{"formula": "monoclinic HfO₂", "sg": "P2₁/c, #14", "case": "F–Nb complex (F_{O}–Nb_{Hf}), charge +1, spin 1/2, on the O site with 3 Hf at a mean 2.08 Å, about C1 symmetry, nucleus: Hf with 7 O at 2.04 to 2.28 Å, 3.47 Å from the atom with the most spin", "xc": "r²SCAN on HSE06 geometries", "net spin on the atom (in its Voronoi cell) [electrons]": 0.004}
{"formula": "4H-SiC", "sg": "P6₃mc, #186", "case": "C–F complex (C_{Si}–F_{C}), 4H polytype, charge +2, spin 1/2, on the hexagonal site of Si and the quasi-cubic site of C, about Cs symmetry, nucleus: C with 3 C at 1.56 to 1.57 Å, part of the defect and with the most spin", "xc": "r²SCAN on HSE06 geometries", "net spin on the atom (in its Voronoi cell) [electrons]": 0.557}
{"formula": "cubic InP", "sg": "F4̄3m, #216", "case": "Si replacing P (Si_{P}), charge 0, spin 1/2, about Cs symmetry, nucleus: In with 3 P at 2.55 to 2.59 Å and 1 Si at 2.56 Å, 2.56 Å from the atom with the most spin, mean of 2 alike", "xc": "HSE06", "remark": "sensitive to the k-mesh", "net spin on the atom (in its Voronoi cell) [electrons]": 0.014, "net s spin on the atom (in its PAW sphere) [electrons]": -0.002, "net p spin on the atom (in its PAW sphere) [electrons]": 0.013, "net d spin on the atom (in its PAW sphere) [electrons]": 0.009}
{"formula": "alpha-quartz SiO₂", "sg": "P3₂21, #154", "case": "Ge–S complex (Ge_{Si}–S_{O}), charge -1, spin 1/2, about C1 symmetry, nucleus: Ge with 3 O at 1.81 to 1.84 Å and 1 S at 2.39 Å, part of the defect and with the most spin", "xc": "PBEsol on HSE06 geometries", "remark": "a lower, rearranged state exists", "net spin on the atom (in its Voronoi cell) [electrons]": 0.368}
{"formula": "zinc-blende GaAs", "case": "N–O complex (N_{As}–O_{As}), charge 0, spin 1/2, about Cs symmetry, nucleus: Ga with 4 As at 2.45 to 2.46 Å, 4.06 Å from the atom with the most spin, mean of 2 alike", "xc": "HSE06", "remark": "this charge is never the stable one", "net spin on the atom (in its Voronoi cell) [electrons]": 0.022, "net s spin on the atom (in its PAW sphere) [electrons]": 0.005, "net p spin on the atom (in its PAW sphere) [electrons]": 0.010, "net d spin on the atom (in its PAW sphere) [electrons]": 0.003}
{"formula": "rutile TiO₂", "sg": "P4₂/mnm, #136", "case": "Ru replacing Ti (Ru_{Ti}), charge -1, spin 1/2, about D2h symmetry, nucleus: Ti with 6 O at 1.94 to 2.01 Å, 3.57 Å from the atom with the most spin, mean of 4 alike", "xc": "PBEsol on HSE06 geometries", "net spin on the atom (in its Voronoi cell) [electrons]": 0.014}
{"formula": "zinc-blende SiGe", "sg": "F-43m", "case": "Nb on Si's site, an ordered alloy, charge 0, spin 1/2, about D2d symmetry, nucleus: Nb with 4 Ge at 2.54 Å, part of the defect and with the most spin", "xc": "r²SCAN on HSE06 geometries", "net spin on the atom (in its Voronoi cell) [electrons]": 0.855}
{"formula": "ordered Hf₀.₅Zr₀.₅O₂", "sg": "Pc, #7", "case": "Co replacing Hf (Co_{Hf}), polar orthorhombic phase, Hf and Zr in alternate (001) planes, charge 0, spin 5/2, about C1 symmetry, nucleus: Co with 6 O at 1.96 to 2.09 Å, part of the defect and with the most spin", "xc": "DD-PBE0 on HSE06 geometries", "remark": "a lower, rearranged state exists", "net spin on the atom (in its Voronoi cell) [electrons]": 3.178}